Relaxed structures from a DFT study of Ti(CH3NCH2)(N(CH3)2)Cl2 adsorbed on Si-terminated C49-TiSi2(021) (axes a < c < b)

They can include metastable forms and reference structures, such as a clean host or a free molecule. Learned potentials proposed many of the starting structures, and made any amorphous part.

A slab (C4Cl2H11N2Si60Ti31), relaxed in rev-vdW-DF2 with the first 50 atoms held:
110
Lattice="11.7086 0 0 -1.6479 11.592 0 0 0 25" pbc="T T F"
Si 1.822 2.099 6
Si 10.859 4.418 6
Si 8.188 6.736 6
Si 5.517 9.055 6
Si 2.845 11.373 6
Si 8.806 2.053 6.371
Si 6.135 4.371 6.371
Si 3.464 6.689 6.371
Si 0.793 9.008 6.371
Si 9.83 11.326 6.371
Ti 7.108 0.096 7.026
Ti 4.437 2.414 7.026
Ti 1.766 4.732 7.026
Ti -0.906 7.051 7.026
Ti 8.132 9.369 7.026
Ti 11.299 2.226 7.299
Ti 8.627 4.544 7.299
Ti 5.956 6.863 7.299
Ti 3.285 9.181 7.299
Ti 0.614 11.499 7.299
Si 9.6 0.269 7.954
Si 6.929 2.587 7.954
Si 4.258 4.906 7.954
Si 1.586 7.224 7.954
Si -1.085 9.543 7.954
Si 4.876 0.222 8.325
Si 2.205 2.541 8.325
Si -0.466 4.859 8.325
Si 8.571 7.177 8.325
Si 5.9 9.496 8.325
Si 0.732 0.844 9.162
Si 9.77 3.162 9.162
Si 7.098 5.481 9.162
Si 4.427 7.799 9.162
Si 1.756 10.117 9.162
Si 7.717 0.797 9.533
Si 5.045 3.115 9.533
Si 2.374 5.434 9.533
Si -0.297 7.752 9.533
Si 8.74 10.07 9.533
Ti 3.347 1.158 10.188
Ti 0.676 3.477 10.188
Ti 9.713 5.795 10.188
Ti 7.042 8.114 10.188
Ti 4.371 10.432 10.188
Ti 10.209 0.97 10.46
Ti 7.538 3.289 10.46
Ti 4.866 5.607 10.46
Ti 2.195 7.926 10.46
Ti -0.476 10.244 10.46
Si 5.847 1.348 11.115
Si 3.166 3.668 11.129
Si 0.491 5.969 11.137
Si 9.531 8.298 11.142
Si 6.895 10.607 11.113
Si 1.119 1.303 11.484
Si 10.146 3.636 11.503
Si 7.51 5.944 11.521
Si 4.823 8.251 11.498
Si 2.151 10.529 11.459
Si 8.691 1.908 12.315
Si 6.032 4.244 12.319
Si 3.351 6.567 12.323
Si 0.66 8.871 12.318
Si 9.81 11.28 12.508
Si 5 11.095 12.748
Si 3.926 1.861 12.781
Si 1.24 4.161 12.799
Si 10.271 6.456 12.792
Si 7.582 8.748 12.8
Ti 11.206 2.268 13.33
Ti 5.886 6.792 13.343
Ti 3.237 9.115 13.327
Ti 0.664 11.422 13.272
Ti 8.573 4.453 13.361
Ti 6.495 2.037 13.582
Ti 3.784 4.371 13.605
Ti 1.101 6.692 13.614
Ti 10.087 8.981 13.629
Ti 7.506 11.291 13.579
Si 4.75 0.035 14.14
Si 8.455 7.006 14.328
Si 2.13 2.481 14.406
Si -0.574 4.789 14.353
Si 5.748 9.432 14.361
Si 6.21 4.473 14.628
Si 3.515 6.785 14.639
Si 0.828 9.129 14.624
Si 8.915 2.009 14.789
Si 0.586 0.622 14.889
Cl 8.915 10.297 15.519
H 6.006 1.875 15.558
C 5.44 0.905 15.74
H 4.545 1.28 16.28
Ti 6.462 11.433 16.295
N 6.242 0.045 16.57
N 8.848 1.859 16.679
H 3.107 10.15 16.806
H 6.973 2.858 16.912
H 10.829 1.108 16.953
H 10.629 2.841 17.319
C 10.149 1.849 17.391
C 7.943 2.77 17.412
C 3.766 10.789 17.425
H 8.389 3.779 17.47
H 4.391 10.148 18.054
H 3.124 11.418 18.069
Cl 7.047 10.425 18.231
H 9.983 1.594 18.448
H 7.785 2.389 18.433

A slab (C4Cl2H11N2Si60Ti31), relaxed in rev-vdW-DF2 with the first 50 atoms held:
110
Lattice="11.7086 0 0 -1.6479 11.592 0 0 0 25" pbc="T T F"
Si 1.822 2.099 6
Si 10.859 4.418 6
Si 8.188 6.736 6
Si 5.517 9.055 6
Si 2.845 11.373 6
Si 8.806 2.053 6.371
Si 6.135 4.371 6.371
Si 3.464 6.689 6.371
Si 0.793 9.008 6.371
Si 9.83 11.326 6.371
Ti 7.108 0.096 7.026
Ti 4.437 2.414 7.026
Ti 1.766 4.732 7.026
Ti -0.906 7.051 7.026
Ti 8.132 9.369 7.026
Ti 11.299 2.226 7.299
Ti 8.627 4.544 7.299
Ti 5.956 6.863 7.299
Ti 3.285 9.181 7.299
Ti 0.614 11.499 7.299
Si 9.6 0.269 7.954
Si 6.929 2.587 7.954
Si 4.258 4.906 7.954
Si 1.586 7.224 7.954
Si -1.085 9.543 7.954
Si 4.876 0.222 8.325
Si 2.205 2.541 8.325
Si -0.466 4.859 8.325
Si 8.571 7.177 8.325
Si 5.9 9.496 8.325
Si 0.732 0.844 9.162
Si 9.77 3.162 9.162
Si 7.098 5.481 9.162
Si 4.427 7.799 9.162
Si 1.756 10.117 9.162
Si 7.717 0.797 9.533
Si 5.045 3.115 9.533
Si 2.374 5.434 9.533
Si -0.297 7.752 9.533
Si 8.74 10.07 9.533
Ti 3.347 1.158 10.188
Ti 0.676 3.477 10.188
Ti 9.713 5.795 10.188
Ti 7.042 8.114 10.188
Ti 4.371 10.432 10.188
Ti 10.209 0.97 10.46
Ti 7.538 3.289 10.46
Ti 4.866 5.607 10.46
Ti 2.195 7.926 10.46
Ti -0.476 10.244 10.46
Si 5.846 1.353 11.149
Si 0.499 5.964 11.137
Si 9.533 8.285 11.134
Si 6.875 10.605 11.122
Si 3.179 3.68 11.166
Si 1.091 1.274 11.465
Si 10.16 3.636 11.482
Si 7.491 5.932 11.507
Si 4.838 8.246 11.487
Si 2.142 10.542 11.48
Si 8.665 1.929 12.307
Si 5.999 4.234 12.329
Si 3.362 6.532 12.311
Si 0.666 8.843 12.306
Si 9.699 11.187 12.323
Si 10.284 6.462 12.796
Si 7.619 8.771 12.805
Si 5.008 11.078 12.802
Si 3.888 1.893 12.883
Si 1.241 4.136 12.897
Ti 11.174 2.172 13.261
Ti 8.592 4.484 13.299
Ti 5.913 6.811 13.312
Ti 3.251 9.085 13.285
Ti 0.529 11.379 13.259
Ti 1.115 6.671 13.603
Ti 10.145 9.002 13.612
Ti 7.494 11.322 13.61
Ti 6.438 2.073 13.675
Ti 3.834 4.408 13.789
Si 2.978 11.494 14.039
Si 1.847 2.171 14.235
Si -0.625 4.764 14.351
Si 8.485 7.072 14.362
Si 5.829 9.367 14.365
Si 8.923 2.151 14.604
Si 3.561 6.884 14.597
Si 0.865 9.08 14.624
Si 9.954 11.471 14.641
Si 6.364 4.561 14.735
Cl 5.782 1.022 15.969
C 2.487 2.573 15.988
N 3.168 3.88 15.976
H 3.207 1.746 16.221
Ti 4.961 3.232 16.403
H 1.536 5.156 16.448
N 6.492 4.65 16.631
H 5.267 6.381 16.733
H 1.723 2.515 16.782
H 7.918 3.096 16.917
C 2.501 4.835 16.879
H 3.119 5.732 17.019
H 8.568 4.751 17.081
H 6.97 6.646 17.171
C 7.695 4.106 17.289
C 6.127 5.937 17.252
H 2.332 4.361 17.86
H 5.877 5.778 18.313
H 7.521 4.051 18.375
Cl 4.75 2.996 18.665

A slab (C4Cl2H11N2Si60Ti31), relaxed in rev-vdW-DF2 with the first 50 atoms held:
110
Lattice="11.7086 0 0 -1.6479 11.592 0 0 0 25" pbc="T T F"
Si 1.822 2.099 6
Si 10.859 4.418 6
Si 8.188 6.736 6
Si 5.517 9.055 6
Si 2.845 11.373 6
Si 8.806 2.053 6.371
Si 6.135 4.371 6.371
Si 3.464 6.689 6.371
Si 0.793 9.008 6.371
Si 9.83 11.326 6.371
Ti 7.108 0.096 7.026
Ti 4.437 2.414 7.026
Ti 1.766 4.732 7.026
Ti -0.906 7.051 7.026
Ti 8.132 9.369 7.026
Ti 11.299 2.226 7.299
Ti 8.627 4.544 7.299
Ti 5.956 6.863 7.299
Ti 3.285 9.181 7.299
Ti 0.614 11.499 7.299
Si 9.6 0.269 7.954
Si 6.929 2.587 7.954
Si 4.258 4.906 7.954
Si 1.586 7.224 7.954
Si -1.085 9.543 7.954
Si 4.876 0.222 8.325
Si 2.205 2.541 8.325
Si -0.466 4.859 8.325
Si 8.571 7.177 8.325
Si 5.9 9.496 8.325
Si 0.732 0.844 9.162
Si 9.77 3.162 9.162
Si 7.098 5.481 9.162
Si 4.427 7.799 9.162
Si 1.756 10.117 9.162
Si 7.717 0.797 9.533
Si 5.045 3.115 9.533
Si 2.374 5.434 9.533
Si -0.297 7.752 9.533
Si 8.74 10.07 9.533
Ti 3.347 1.158 10.188
Ti 0.676 3.477 10.188
Ti 9.713 5.795 10.188
Ti 7.042 8.114 10.188
Ti 4.371 10.432 10.188
Ti 10.209 0.97 10.46
Ti 7.538 3.289 10.46
Ti 4.866 5.607 10.46
Ti 2.195 7.926 10.46
Ti -0.476 10.244 10.46
Si 5.821 1.346 11.137
Si 3.182 3.635 11.138
Si 0.496 5.985 11.101
Si 6.882 10.601 11.117
Si 9.549 8.309 11.165
Si 1.163 1.284 11.527
Si 10.186 3.645 11.489
Si 7.476 5.922 11.484
Si 4.844 8.278 11.504
Si 2.141 10.597 11.528
Si 8.715 1.948 12.317
Si 6.025 4.25 12.331
Si 3.372 6.585 12.321
Si 0.677 8.897 12.329
Si 9.742 11.196 12.357
Si 1.261 4.201 12.696
Si 4.987 11.118 12.706
Si 10.306 6.47 12.81
Si 3.897 1.816 12.877
Si 7.633 8.787 12.903
Ti 11.273 2.228 13.3
Ti 8.592 4.457 13.293
Ti 5.885 6.812 13.328
Ti 3.257 9.15 13.317
Ti 1.121 6.683 13.535
Ti 0.595 11.417 13.495
Ti 6.466 2.05 13.614
Ti 3.777 4.378 13.614
Ti 7.462 11.342 13.557
Ti 10.218 9.042 13.743
Si 4.929 0.054 14.318
Si 1.978 2.588 14.34
Si -0.49 4.731 14.32
Si 8.396 6.895 14.268
Si 5.734 9.454 14.318
Si 8.896 2.168 14.637
Si 6.237 4.483 14.642
Si 3.543 6.796 14.643
Si 11.488 0.054 14.658
Si 1.029 8.939 14.782
H 10.211 6.73 15.901
C 9.294 7.339 15.948
Cl 2.525 0.478 16.027
N 9.613 8.751 16.106
H 7.572 9.397 16.142
Ti -0.699 10.114 16.395
N 1.162 9.003 16.641
H 8.688 6.982 16.801
H 0.036 7.198 16.839
C 8.489 9.439 16.763
H 2.695 10.484 16.761
H 8.693 10.516 16.913
H 1.753 7.056 17.265
C 0.87 7.718 17.319
H 3.176 8.843 17.266
C 2.358 9.585 17.284
H 8.306 8.992 17.755
H 2.123 9.844 18.329
H 0.624 7.911 18.375
Cl -0.801 10.578 18.62

A slab (C4Cl2H11N2Si60Ti31), relaxed in rev-vdW-DF2 with the first 50 atoms held:
110
Lattice="11.7086 0 0 -1.6479 11.592 0 0 0 25" pbc="T T F"
Si 1.822 2.099 6
Si 10.859 4.418 6
Si 8.188 6.736 6
Si 5.517 9.055 6
Si 2.845 11.373 6
Si 8.806 2.053 6.371
Si 6.135 4.371 6.371
Si 3.464 6.689 6.371
Si 0.793 9.008 6.371
Si 9.83 11.326 6.371
Ti 7.108 0.096 7.026
Ti 4.437 2.414 7.026
Ti 1.766 4.732 7.026
Ti -0.906 7.051 7.026
Ti 8.132 9.369 7.026
Ti 11.299 2.226 7.299
Ti 8.627 4.544 7.299
Ti 5.956 6.863 7.299
Ti 3.285 9.181 7.299
Ti 0.614 11.499 7.299
Si 9.6 0.269 7.954
Si 6.929 2.587 7.954
Si 4.258 4.906 7.954
Si 1.586 7.224 7.954
Si -1.085 9.543 7.954
Si 4.876 0.222 8.325
Si 2.205 2.541 8.325
Si -0.466 4.859 8.325
Si 8.571 7.177 8.325
Si 5.9 9.496 8.325
Si 0.732 0.844 9.162
Si 9.77 3.162 9.162
Si 7.098 5.481 9.162
Si 4.427 7.799 9.162
Si 1.756 10.117 9.162
Si 7.717 0.797 9.533
Si 5.045 3.115 9.533
Si 2.374 5.434 9.533
Si -0.297 7.752 9.533
Si 8.74 10.07 9.533
Ti 3.347 1.158 10.188
Ti 0.676 3.477 10.188
Ti 9.713 5.795 10.188
Ti 7.042 8.114 10.188
Ti 4.371 10.432 10.188
Ti 10.209 0.97 10.46
Ti 7.538 3.289 10.46
Ti 4.866 5.607 10.46
Ti 2.195 7.926 10.46
Ti -0.476 10.244 10.46
Si 5.855 1.35 11.133
Si 0.498 5.964 11.135
Si 9.532 8.282 11.135
Si 6.877 10.603 11.121
Si 3.175 3.677 11.155
Si 1.096 1.282 11.477
Si 10.162 3.633 11.499
Si 7.496 5.932 11.513
Si 4.845 8.25 11.487
Si 2.128 10.54 11.47
Si 8.679 1.932 12.318
Si 6.007 4.232 12.319
Si 3.361 6.556 12.311
Si 0.662 8.853 12.309
Si 9.701 11.189 12.322
Si 10.279 6.452 12.802
Si 7.617 8.765 12.802
Si 5.004 11.069 12.785
Si 3.924 1.895 12.863
Si 1.238 4.134 12.867
Ti 11.206 2.17 13.306
Ti 8.571 4.48 13.328
Ti 5.912 6.803 13.315
Ti 3.247 9.09 13.27
Ti 0.527 11.396 13.274
Ti 6.447 2.057 13.647
Ti 1.109 6.687 13.591
Ti 10.142 8.989 13.61
Ti 7.484 11.316 13.611
Ti 3.802 4.431 13.689
Si 2.973 11.488 14.029
Si 1.971 2.177 14.274
Si -0.601 4.762 14.362
Si 8.476 7.066 14.367
Si 5.823 9.355 14.359
Si 8.916 2.145 14.623
Si 3.561 6.901 14.609
Si 0.866 9.1 14.627
Si 9.928 11.427 14.64
Si 6.254 4.511 14.748
H 2.103 4.673 15.386
Cl 5.635 0.849 15.868
C 2.84 4.038 15.911
N 2.505 2.617 15.978
Ti 4.656 3.041 16.172
N 6.213 4.548 16.605
H 4.93 6.237 16.746
H 0.596 2.491 16.921
H 7.674 3.028 16.908
H 2.97 4.485 16.921
H 1.663 1.064 17.146
C 1.636 2.162 17.087
H 8.253 4.695 17.188
C 7.394 4.011 17.311
C 5.779 5.787 17.278
H 6.602 6.523 17.301
H 2.009 2.574 18.033
H 5.475 5.549 18.311
H 7.16 3.896 18.379
Cl 4.639 2.677 18.454

A slab (C4Cl2H11N2Si60Ti31), relaxed in rev-vdW-DF2 with the first 50 atoms held:
110
Lattice="11.7086 0 0 -1.6479 11.592 0 0 0 25" pbc="T T F"
Si 1.822 2.099 6
Si 10.859 4.418 6
Si 8.188 6.736 6
Si 5.517 9.055 6
Si 2.845 11.373 6
Si 8.806 2.053 6.371
Si 6.135 4.371 6.371
Si 3.464 6.689 6.371
Si 0.793 9.008 6.371
Si 9.83 11.326 6.371
Ti 7.108 0.096 7.026
Ti 4.437 2.414 7.026
Ti 1.766 4.732 7.026
Ti -0.906 7.051 7.026
Ti 8.132 9.369 7.026
Ti 11.299 2.226 7.299
Ti 8.627 4.544 7.299
Ti 5.956 6.863 7.299
Ti 3.285 9.181 7.299
Ti 0.614 11.499 7.299
Si 9.6 0.269 7.954
Si 6.929 2.587 7.954
Si 4.258 4.906 7.954
Si 1.586 7.224 7.954
Si -1.085 9.543 7.954
Si 4.876 0.222 8.325
Si 2.205 2.541 8.325
Si -0.466 4.859 8.325
Si 8.571 7.177 8.325
Si 5.9 9.496 8.325
Si 0.732 0.844 9.162
Si 9.77 3.162 9.162
Si 7.098 5.481 9.162
Si 4.427 7.799 9.162
Si 1.756 10.117 9.162
Si 7.717 0.797 9.533
Si 5.045 3.115 9.533
Si 2.374 5.434 9.533
Si -0.297 7.752 9.533
Si 8.74 10.07 9.533
Ti 3.347 1.158 10.188
Ti 0.676 3.477 10.188
Ti 9.713 5.795 10.188
Ti 7.042 8.114 10.188
Ti 4.371 10.432 10.188
Ti 10.209 0.97 10.46
Ti 7.538 3.289 10.46
Ti 4.866 5.607 10.46
Ti 2.195 7.926 10.46
Ti -0.476 10.244 10.46
Si 5.837 1.341 11.127
Si 3.172 3.654 11.132
Si 0.501 5.976 11.134
Si 6.875 10.6 11.14
Si 9.548 8.312 11.181
Si 1.146 1.307 11.509
Si 10.191 3.63 11.49
Si 7.478 5.917 11.48
Si 4.83 8.271 11.497
Si 2.15 10.58 11.507
Si 8.71 1.926 12.311
Si 6.029 4.248 12.336
Si 3.347 6.567 12.302
Si 0.659 8.897 12.347
Si 9.736 11.19 12.329
Si 3.918 1.832 12.803
Si 1.268 4.141 12.803
Si 10.291 6.47 12.844
Si 4.941 11.121 12.76
Si 7.632 8.769 12.928
Ti 11.252 2.195 13.307
Ti 8.596 4.429 13.274
Ti 5.87 6.808 13.304
Ti 3.237 9.129 13.305
Ti 0.591 11.445 13.334
Ti 6.46 2.053 13.607
Ti 3.795 4.368 13.61
Ti 1.117 6.7 13.587
Ti 7.477 11.333 13.597
Ti 10.189 9.081 13.818
Si 4.799 0.126 14.325
Si -0.51 4.728 14.345
Si 8.332 6.804 14.298
Si 5.696 9.42 14.292
Si 2.113 2.441 14.367
Si 11.603 0.002 14.634
Si 8.887 2.155 14.627
Si 3.55 6.782 14.609
Si 6.267 4.501 14.651
Si 1.006 9.1 14.791
N 9.417 8.71 15.95
H 7.47 9.613 15.934
H 10.146 6.725 15.981
C 9.186 7.269 15.973
C 8.333 9.444 16.608
N 1.249 9.206 16.678
Ti -0.787 9.77 16.662
H 1.921 11.222 16.849
H 8.611 6.96 16.864
H 0.919 7.106 16.858
H 8.661 10.458 16.916
H 2.617 7.628 17.054
H 3.186 9.978 17.079
Cl 0.839 0.391 17.33
C 1.567 7.891 17.274
C 2.13 10.234 17.276
H 8.005 8.907 17.513
H 1.42 7.938 18.362
H 1.96 10.27 18.363
Cl -1.081 8.843 18.722
